Relaxed structures from a DFT study of interstitial Pt in Ga3AlAs4 (P-43m)

They can include metastable forms and reference structures, such as a clean host or a free molecule. Learned potentials proposed many of the starting structures, and made any amorphous part.

A periodic cell (Al6As24Ga18Pt, charge +3, net moment 1 μB), relaxed in DD-RSH-CAM:
49
Lattice="-5.6712 -5.6712 5.6712 -5.6712 5.6712 5.6712 -5.6712 0 -11.3425" pbc="T T T"
As -7.085 -1.43 -9.874
As -7.111 1.409 -7.045
Ga -8.728 -2.751 -5.754
Al -5.677 -0.008 -5.67
Ga -8.568 2.853 -5.694
As -7.078 -1.505 -4.258
As -10.012 -4.259 -4.243
As -12.768 -1.395 -4.238
As -9.931 1.412 -4.232
Ga -2.791 0.035 -2.861
Ga -11.414 -2.827 -2.804
Ga -8.508 -0.018 -2.84
Ga -11.332 2.826 -2.796
As -9.897 -1.461 -1.475
As -7.055 1.406 -1.466
As -4.144 -1.324 -1.343
As -12.821 1.426 -1.332
As -9.965 4.203 -1.34
Al -11.211 -0.061 -0.067
Ga -8.509 -2.85 -0.047
Al -5.666 0.024 0.001
Ga -8.428 2.841 -0.038
As -9.921 -4.264 1.385
As -12.751 -1.36 1.408
As -7.08 -1.432 1.357
Pt -12.726 1.411 1.394
As -9.85 1.418 1.407
As -4.255 1.424 1.414
As -7.069 4.276 1.389
Ga -11.272 -2.818 2.847
Ga -5.703 -2.845 2.808
Ga -8.467 -0.066 2.846
Ga -2.842 0.018 2.834
Ga -5.684 2.82 2.813
Ga -14.327 -0.087 2.897
Ga -11.117 2.936 2.921
As -4.364 -1.327 4.193
As -12.693 1.427 4.162
As -7.104 1.427 4.237
As -7.068 -4.244 4.27
As -9.879 -1.435 4.26
As -4.313 4.236 4.258
Al -11.282 -0.042 5.64
Ga -8.494 -2.851 5.688
Al -5.716 0.042 5.692
Ga -8.472 2.822 5.698
Al -5.714 5.62 5.659
As -9.932 1.429 7.083
Ga -8.585 -0.062 8.519

A periodic cell (Al6As24Ga18Pt, charge +2, net moment 2 μB), relaxed in DD-RSH-CAM:
49
Lattice="-5.6712 -5.6712 5.6712 -5.6712 5.6712 5.6712 -5.6712 0 -11.3425" pbc="T T T"
As -9.897 -1.433 -7.101
As -7.023 1.362 -7.147
Ga -8.525 2.696 -5.808
Ga -8.498 -2.859 -5.687
Al -11.312 -0.033 -5.697
Al -5.664 -0.043 -5.687
Al -11.316 5.623 -5.689
As -9.936 -4.266 -4.298
As -7.084 -1.43 -4.288
As -4.198 1.342 -4.312
As -9.923 1.393 -4.277
Ga -11.328 -2.846 -2.885
Ga -2.813 -0.054 -2.852
Ga -8.506 -0.034 -2.899
Ga -5.61 2.64 -2.856
Ga -11.335 2.814 -2.873
Ga -5.698 -2.789 -2.813
As -9.895 -1.453 -1.471
As -12.764 1.407 -1.452
As -4.229 -1.425 -1.418
As -7.076 1.339 -1.435
As -9.944 4.218 -1.431
Al -11.307 -0.02 -0.145
Ga -8.402 2.869 -0.118
Ga -8.491 -2.839 -0.015
Al -5.615 -0.02 -0.006
As -7.022 -1.454 1.376
As -12.924 -1.422 1.384
As -4.225 1.386 1.406
As -9.904 1.538 1.407
As -7.062 4.219 1.407
Pt -10.79 -0.615 2.247
Ga -5.62 -2.848 2.827
Ga -8.33 -0.02 2.811
Ga -2.808 -0.05 2.807
Ga -5.626 2.816 2.804
Ga -14.252 0.036 2.856
As -7.019 -4.322 4.195
As -12.751 1.4 4.243
As -7.043 1.426 4.262
As -9.87 -1.432 4.397
Ga -8.364 -2.982 5.695
Al -11.353 0.024 5.704
Ga -8.5 2.815 5.659
As -7.067 -1.421 7.055
As -9.902 1.406 7.078
As -7.068 4.223 7.054
Ga -8.497 -0.03 8.474
As -9.899 -1.434 9.898
